amorphous SiO2 with 4.1 OH per nm², reaction Ru(chd)(CO)3 → Ru(chd)(CO)2* + CO (Ru(chd)(CO)3 = tricarbonyl(1,3-cyclohexadiene)ruthenium), 1.45 nm² cell, gas at 10 Pa; transition-state theory on HSE06-D3(BJ)//r²SCAN+rVV10 (remark: not checked against measurements; one patch of a glass that a learned potential made; the slab has a lower form; with estimated vibrations); E_a for desorption of the gaseous product (Arrhenius, 250 °C): 0.11 eV; common logarithm of k_des in s⁻¹ for the volatile product at 250 °C: 12.4
a-TiO2 with a surface OH coverage of 4.1 per nm², reaction C2H3O2* + H2 → AcOH + H* at a full inhibitor layer of acetic acid (bound by AcOH + OH* → C2H3O2* + H2O; 4.1 per nm²), 1.46 nm² surface unit cell, gas-phase pressure of 10 Pa; transition-state theory on rev-vdW-DF2//r²SCAN+rVV10 (remark: r2SCAN+rVV10 missed its lab check on layers' densities and losses; one patch of a glass that a learned potential made); E_a for desorption of the gaseous product (Arrhenius, 250 °C): 0.97 eV; common logarithm of k_des in s⁻¹ for the volatile product at 250 °C: 8.8